DFT results

formula; space group; method; remark; top zone-centre optical mode [cm-1]
triclinic Au-Cu compound Au2Cu13; P-1, No. 2; EAM (force field); without LO-TO splitting; 245
ZrNb3CN3; P3m1; PET-OMat-S (machine-learned potential); without LO-TO splitting; 674